First-principles data

When a sheet of vanadium(IV) telluride is calculated with PBE, the electron affinity is 4.81 eV.
We ran HSE06 on a sheet of stannic selenide and found that its electron affinity is 5.19 eV.
We ran HSE06 on a sheet of chromium(III) oxide chloride and found that its electron affinity is 3.98 eV.
We ran PBE on a sheet of CdZnCl4 and found that its electron affinity is 3.78 eV.
We ran revPBE on a sheet of divanadium pentoxide and found that its electron affinity is 6.87 eV.
We ran LAK on a sheet of VBr3 (+0.5% biaxial strain in its plane) and found that its electron affinity is 5.71 eV.
We ran HSE06 on a sheet of Ti2Se3S (biaxial in-plane strain ε = +4.5%) and found that its electron affinity is 5.34 eV.
We ran PW91 on a sheet of SnZnSSe (-1% in-plane uniaxial strain perpendicular to the shortest lattice vector) (remark: doubtful) and found that its electron affinity is 4.69 eV.
We ran LDA on a sheet of PbSe (+1% uniaxial strain in its plane, at right angles to a shortest lattice vector, other dimensions held) and found that its electron affinity is 3.55 eV.
We ran HSE06 on a sheet of CrMoO6 (remark: doubtful) and found that its electron affinity is 7.34 eV.
When a sheet of ZrSSe (biaxial in-plane strain ε = +1%) is calculated with HSE06@PBE (remark: doubtful), the electron affinity is 4.68 eV.
When a sheet of WSSe is calculated with LDA (remark: doubtful), the electron affinity is 4.16 eV.
We ran PBEsol on a sheet of Ga6TeSe2S3 (uniaxial Δa/a0 = +1.6%, with a the shortest lattice vector) (remark: doubtful) and found that its electron affinity is 4.28 eV.
When a sheet of In2Ga2SSe3 is calculated with PBE+D3(BJ) (remark: doubtful), the electron affinity is 4.56 eV.
When a sheet of diantimony tritelluride is calculated with PBE, the electron affinity is 4.18 eV.
When a sheet of Zr4SSe7 is calculated with r²SCAN, the electron affinity is 5.14 eV.